Computed values

[hybrid DFT (HSE06)] K2AgVSe4 (space group Fddd), (100) surface, 7.3 Å film (remark: doubtful): E_vac − E_CBM = 4.34 eV
[DFT (LDA)] ordered InP0.5Sb0.5 (100) (space group #5), 10.9 Å film: E_vac − E_CBM = 4.30 eV
[r²SCAN+D3(BJ)-ATM] ordered AlP0.5As0.5 (110) (space group #122), 7.9 Å film: E_vac − E_CBM = 4.22 eV
[hybrid DFT (HSE06)] CsICl6 (space group R-3m), (11-20) surface, 15.0 Å film: E_vac − E_CBM = 4.62 eV